Formula, Symmetry, Theory, Result
MgFe2(PO4)2(OH)2·8H2O, P-1, r2SCAN+U, mean Bader charge (Mg) 1.79 e; mean Bader charge (Fe) 2.03 e; mean Bader charge (H) 0.63 e; mean Bader charge (P) 3.88 e; mean Bader charge (O) -1.39 e
BaAu2Ge2, P4/nmm, DFT-r2SCAN, mean Bader charge (Ba) 1.32 e; mean Bader charge (Au) -0.77 e; mean Bader charge (Ge) 0.11 e